Computed values

- Ca2Au2O3 [Pmma]: r2SCAN density 7.88 g/cm3, energy relative to competing phases 156 meV atom⁻¹, cohesive energy E_c 4.58 eV atom⁻¹
- YThCoC2 [I4mm]: r2SCAN density 7.97 g/cm3, energy relative to competing phases 50 meV atom⁻¹, cohesive energy E_c 6.34 eV atom⁻¹, total DOS at the Fermi energy 0.24 per eV per atom